{"compound": "wurtzite AlN with Y on 33.3% of the cation sites", "system": "(0001) film at +1% biaxial strain, one quasi-random Al32Y16N48 cell, single domain", "method": "DFT-r2SCAN", "remark": "not checked against measurements", "C11 [GPa]": 249, "C12 [GPa]": 124, "C13 [GPa]": 115, "C33 [GPa]": 217, "C44 [GPa]": 83}
{"compound": "HCl adsorbed on Ni-terminated δ-Ni2Si(100) (axes b < a < c)", "method": "rev-vdW-DF2", "remark": "some starts fell apart, so it may be short-lived", "ΔZPE of adsorption [eV]": 0.04, "net Bader charge of the adsorbate [e]": 0.05, "ΔΦ_ads at an area of 1.05 nm² per adsorbate [eV]": -0.55, "highest harmonic wavenumber of the adsorbate [cm-1]": 2747}